DFT results

r2SCAN run on Sc3Ni4Sn4 (Immm) finished: Sc 3d partial density of states at the Fermi level per eV per Sc atom = 0.77, Ni 3d partial density of states at the Fermi level per eV per Ni atom = 0.59, Sn 5s partial density of states at the Fermi level per eV per Sn atom = 0.021, Sn 5p partial density of states at the Fermi level per eV per Sn atom = 0.26
r2SCAN run on YNi4Sn2 (I4/mcm) finished: Y 4d partial density of states at the Fermi level per eV per Y atom = 0.72, Ni 3d partial density of states at the Fermi level per eV per Ni atom = 0.56, Sn 5s partial density of states at the Fermi level per eV per Sn atom = 0.039, Sn 5p partial density of states at the Fermi level per eV per Sn atom = 0.34
r2SCAN run on Re3Fe2 (P4_132) finished: Re 5d partial density of states at the Fermi level per eV per Re atom = 0.71, Fe 3d partial density of states at the Fermi level per eV per Fe atom = 0.80
r2SCAN+rVV10 run on NiTiTe2 (Cmce) finished: Ni 3d partial density of states at the Fermi level per eV per Ni atom = 0.20, Ti 3d partial density of states at the Fermi level per eV per Ti atom = 0.48, Te 5s partial density of states at the Fermi level per eV per Te atom = 0.006, Te 5p partial density of states at the Fermi level per eV per Te atom = 0.15